Q: What does r2SCAN give for the F_O defect in amorphous InGaZnO4 with a low mass density of 4.75 g cm⁻³ (Q = +1, fluoride ion, CN = 2, F–Ga/F–Zn distances 1.91/2.26 Å) (remark: a learned potential made the glass)?
A: The largest harmonic vibrational wavenumber with only the defect atoms free to move is 365 cm^-1 and the Bader charge of that F is -0.81 e.